Computed values

With HSEsol, we obtain for the (101) surface of FePt$_{2}$ (space group I4/mmm) (13.2 Å film) a net spin moment of 1.42 μB per atom.
With HSEsol, we obtain for the (100) surface of Cu$_{2}$Zn$_{3}$ (space group Fdd2) (4.3 Å film) an electron work function of 4.55 eV.
With PET-OMat-S (machine-learned potential), we obtain for an Au$_{Ga}$ center in chalcopyrite CuGaS$_{2}$ (1 in 8) a substitution energy E$_{sub}$ of 2.23 eV.
Calculations on a thin (100)-oriented layer of HfS$_{8}$Sn$_{2}$Zr (about 12 Å thick, with Te for the outermost S) with HISS yield an ionization energy of 5.95 eV.
With HSE12s, we obtain for Br$_{12}$CSc$_{7}$ (space group R3) (remark: doubtful: the cells may differ in a second way, such as a distortion that only some of them made, so their differences needn't come from the stated change) a DOS within ~0.4 eV of E$_{F}$ of 0.307 states/eV per atom.
Calculations on a Zn$_{Cu}$ center in CuPdV$_{2}$ (space group P4/mmm) (1 in 8) with DFT-HSE06 yield a substitution energy E$_{sub}$ of -0.40 eV.
With DFT-r2SCAN, we obtain for a neutral Va$_{U}$ center in rock-salt SbU (32-atom cell) a DOS within ~0.4 eV of E$_{F}$ of 1.167 states/eV per atom, a spin polarization ratio near the Fermi energy of 79.02 % and a maximum site-projected spin moment of 2.522 μB.
With DFT-PBEsol, we obtain for the (110) surface of Mo5Ir4Rh (space group P4/mmm) (7.7 Å film) a specific surface energy of 3.47 J m⁻².